First-principles data

formula, space group, functional, remark, formation energy from the elements [eV atom⁻¹]
Li₂NiMn₃O₈, R-3m, r2SCAN meta-GGA, not the ground state; doubtful: it includes the strain energy of another functional's geometry, -2.03
W5B2Si, I4/mcm, DFT-LDA, doubtful: it includes the strain energy of another functional's geometry, -0.31
Ta₅N₆, P6₃/mcm, vdW-DF-C09, doubtful: it includes the strain energy of another functional's geometry, -1.60
Ge₂Si, Fm-3m, DFT-LDA, -, 0.36
full-Heusler VFe₂Sn, -, WC, not the ground state; doubtful: it includes the strain energy of another functional's geometry, -0.07
CsCrP₂Te₇, C2, PW91, doubtful: it includes the strain energy of another functional's geometry, -0.15
YCu₄Al₈, I4/mmm, rSCAN, doubtful: it includes the strain energy of another functional's geometry, -0.34
Co₅Zn₈, I-43m, PET-OMat-S (machine-learned potential), -, -0.01